DFT results

- europium titanium nitride (EuTiN2) (R-3m): r²SCAN volume per atom 12.2 Å³/atom
- Al3B4N (Cm), compare: elements: BEEF-vdW DFT formation energy E_form (BEEF-vdW) -0.284 eV/atom, BEEF-vdW ensemble standard deviation of the formation energy 0.122 eV/atom
- protactinium germanide (PaGe) (Fm-3m): r²SCAN r2SCAN electron-phonon resistivity at room temperature in the lowest-resistivity direction 18.92 micro-ohm cm, ratio of the largest to the smallest principal resistivity calculated with r2SCAN 1, r2SCAN electron-phonon resistivity at 77 K in the Ziman approximation 3.37 micro-ohm cm, temperature coefficient of the phonon-limited resistivity at room temperature in r2SCAN 0.35 % per K, τ_Drude (300 K, r2SCAN) 23.4 fs, ħω_p (r²SCAN) 3.33 eV
- CsTa(BO3)2 (R-3m), temperature: 300: Boltzmann equation in PET-MAD, on a structure that the potential relaxed and DFT didn't fractional contribution of the wave-like channel to κph at room temperature from the BTE using a machine-learning potential (MLP) 18 %, Γ_4ph/Γ_total of heat-carrying modes (300 K, BTE, ML potential) 23 %, MFP below which phonons contribute 50% of κ_lat at room temperature (ML potential, BTE) 2.9 nm